Computed values

CrVO4-type indium phosphate by r2SCAN with independent particles and G0W0's gap, at 315 nm → Δn at 315 nm (for hν < direct E_g) 0.047, refractive index at 315 nm (for photon energies below the direct gap) 1.71